Computed values

We ran DFT (r2SCAN) on La6FeSn2S14 [P3] and found that its site-resolved magnetic moment (Fe) is 3.47 μ_B.
We ran DFT (r2SCAN) on Am₆O₁₂V [R3̄, No. 148] and found that its site-resolved magnetic moment (Am) is 5.13 μ_B and its site-resolved magnetic moment (V) is 0.66 μ_B.